Computed values

Task: estimate the DFT-HSE06 result for CoIF2 (C2/m).
Answer: calculated bandgap 0.00 eV